DFT results

| Compound | Theory | Remark | Rate per path of hopping on the terrace (25 °C) [s⁻¹] | Rate per path of hopping on the terrace (100 °C) [s⁻¹] | Rate per path of hopping on the terrace (250 °C) [s⁻¹] | Rate per path of hopping on the terrace (400 °C) [s⁻¹] |
|---|---|---|---|---|---|---|
| Cu/Au(100), single adatom at a close-packed step | transition-state theory on RPBE with r²SCAN+rVV10's prefactor | the same calculation in r2SCAN+rVV10 missed its lab check on barriers | 17 | 3400 | 1.4e+06 | 3.8e+07 |